| Formula | Space group | System | Method | Remark | Isotropic ⁷³Ge hyperfine constant [MHz] | b(⁷³Ge) (hyperfine tensor with A∥ = a + 2b) [MHz] |
|---|---|---|---|---|---|---|
| rutile GeO2 | P42/mnm | Ru substituting for Ge (Ru_Ge), charge +1, spin 3/2, about D2h symmetry, nucleus: Ge with 6 O at 1.87 to 1.95 Å, 3.48 Å from the atom with the most spin, mean of 4 alike | r2SCAN on HSE06 geometries | the isotropic part lacks core polarization | -0.60 | -0.12 |
| diamond-cubic Ge | Fd-3m | Ga on Ge's site next to N on Ge's site, at the measured lattice, charge -1, spin 1/2, about C3v symmetry, nucleus: Ge with 4 Ge at 2.45 to 2.46 Å, 9.67 Å from the atom with the most spin, mean of 3 alike | hybrid DFT (HSE06) | the cell is far too small for this state; sensitive to the k-mesh; rough, as it's sensitive to the k-mesh; the isotropic part lacks core polarization | -6.23 | -0.15 |